Compound	System	Method	Remark	Result
the reaction Ni(C2H5)Cl* + H* → NiCl* + C2H6* on Al-terminated Ni2Al3(10-11)	-	rev-vdW-DF2	the saddle is only one stage's, and another may be higher; DFT didn't follow the whole path	Ni–C distance in the transition state, breaking bond 2.04 angstrom; forming C-H bond distance at the TS 1.73 angstrom; TS imaginary mode frequency with a frozen slab (absolute value) 746 cm⁻¹; net atomic Bader charges summed over the adsorbate in the transition state -2.36 e; zero-point energy correction to the forward activation energy 0.02 eV
reaction Ni(CH2CHCH2)(Cp)* → Ni(CH2CHCH2)* + (Cp)* on Si-terminated NiSi2(111) precovered with 5.2 H per nm²	1.15 nm² cell	rev-vdW-DF2	DFT didn't follow the whole path	Ni–C distance in the transition state, breaking bond 1.99 angstrom; TS imaginary mode frequency with a frozen slab (absolute value) 67 cm⁻¹; net atomic Bader charges summed over the adsorbate in the transition state -0.71 e; zero-point energy correction to the forward activation energy -0.05 eV
the reaction Ni(CH2CHCH2)2* → Ni(CH2CHCH2)* + CH2CHCH2* on Ni/Si-terminated NiSi(010) (axes b < a < c)	-	rev-vdW-DF2	-	Ni–C distance in the transition state, breaking bond 2.60 angstrom; TS imaginary mode frequency with a frozen slab (absolute value) 36 cm⁻¹; net atomic Bader charges summed over the adsorbate in the transition state -1.37 e; zero-point energy correction to the forward activation energy -0.01 eV